Computed values

vdW-DF2 gives In2GaB2P5 (R3m, #160) (remark: doubtful: it includes the strain energy of another functional's geometry) an E_form of 0.09 eV per atom.
PET-OMAD-S (machine-learned potential) predicts that K3BrI2 (P4/mmm, #123) (remark: without LO-TO splitting) has an ω_max(Γ) of 133 cm^-1.
DFT (LDA) predicts that PbCdTe2 (P-6m2, #187) (4.5 GPa) has an average volume per atom of 31.4 A^3/atom.
SevenNet-l3i5 (machine-learned potential) predicts that ordered InP0.25Sb0.75 (P-4m2, #115) has a wavenumber of the lowest-lying optical phonon at the Brillouin zone centre (negative if imaginary) of 32.14 cm^-1.
PBE+D3(BJ) predicts that P4S3Se3 (Cm) (+1.2% biaxial strain in the (001) plane) (remark: doubtful) has a density of electronic states g(E) within roughly 0.2 eV on either side of the Fermi level of 0.118 states/eV per atom.
PET-OMAD-S (machine-learned potential) predicts that PdSe (Fm-3m, #225) has an E − E(P42/m) of 57.47 meV atom⁻¹.
DFT-PBEsol gives Sc3AlO6 (R3, #146) a B0 of 192 GPa.
PBE+D3(BJ) gives rock salt InN an aggregate shear-wave velocity VS of 3.505 km s⁻¹ and a θD from elastic constants of 496.0 K. Experimentally, InN (wurtzite, P63mc) has a Debye temperature of 660 K (calorimetric, calorimetry).
HSE06@PBE gives a sheet of GeSb2SeTe3 (-0.5% in-plane biaxial strain) (remark: doubtful) a conduction band minimum below the vacuum level of 4.12 eV.
DFT-PBE gives ordered FeS0.5Se0.5 (P21/m, #11) (uniaxial strain ∥ [100]: -2%) a magnetization M of 0.01 Bohr magnetons per atom.
DFT-PBEsol predicts that GeSi2N4 (Imma, #74) ((001) in-plane biaxial strain of +1.6%) has a direction-averaged hole mass mh (harmonic mean) of 0.687 m0, an elastic strain energy of 7.000 meV atom⁻¹ and an average in-plane stress (tensile positive) of 7.904 GPa.
DFT-PBEsol predicts that Pb2HfSnO6 (P4mm, #99) ((001) in-plane biaxial strain of -0.5%) has a lattice strain Δd/d0 of the (001) planes of 0.412 %.